{"compound": "monoclinic ZrO2", "system": "Cl_O-C_O complex, charge -2, spin 1/2, on the O site with 4 Zr at a mean 2.21 Å and the O site with 3 Zr at a mean 2.09 Å, about C1 symmetry, nucleus: Zr with 6 O at 2.11 to 2.28 Å and 1 Cl at 2.41 Å, with the most spin", "method": "HSE06 hybrid DFT", "net spin on the atom (in its Voronoi cell) [electrons]": 0.388, "net s spin on the atom (in its PAW sphere) [electrons]": 0.031, "net d spin on the atom (in its PAW sphere) [electrons]": 0.286, "net f spin on the atom (in its PAW sphere) [electrons]": 0.001}